compound & system & functional & remark & atomic charge of the reacting Zr atom at the transition state from Bader analysis [e] & atomic charge of the reacting N atom at the transition state from Bader analysis [e] & atomic charge of the reacting C atom at the transition state from Bader analysis [e] & atomic charge of the reacting F atom at the transition state from Bader analysis [e] \\
\hline
(100)-oriented ZrN with a clean surface & etch step CHF3(g) → CHF2 (on 2 Zr) + F (on 1 Zr) (CHF3 breaking its C-F bond), periodic surface cell, 1.36 nm² in area & r2SCAN+rVV10 & its electronic state is in doubt & 2.15 & -1.90 & 1.54 & -0.64 \\